compound & system & method & Bader charge on a single Si atom at 3.5 Å from the defect centre [e] & Bader charge on a single C atom at 3.5 Å from the defect centre [e] & Bader charge on a single Si atom at 4.0 Å from the defect centre [e] & Si Bader charge averaged over 2 atoms located 4.1 Å from the center of the defect [e] & Bader charge on a single Si atom at 4.6 Å from the defect centre [e] \\
\hline
4H-silicon carbide & Mg–Ti defect pair (Mg_Si–Ti_Si), 4H structure, charge state -2, at the silicon site coordinated by 4 carbon atoms at 1.88 to 1.89 Å & DFT-r2SCAN & 2.73 & -2.75 & 2.75 & 2.74 & 2.75 \\